First-principles data

At the PBE0-D3(BJ)//ωB97X-D3(BJ) level, gaseous YI (name: yttrium monoiodide) (remark: not checked against measurements; probably a little low, as the bonds to iodine come out too short) shows a vertical electron affinity of 0.81 eV and an anion vertical detachment energy of 1.02 eV.